r2SCANh gives InTaO4 [I41md] a net moment of 0.0 μB per atom.
r2SCAN+rVV10 gives In2GaAl14Sb17 [Cm] a volume of 30 Å³ per atom.
r²SCAN gives the (010) surface of Zn7Be24GeTe32 [Cm] a surface energy of 0.3 J/m².
r²SCAN predicts that FeCoB$_{8}$ [P2/m, no. 10] has a volume of 7 Å³ per atom.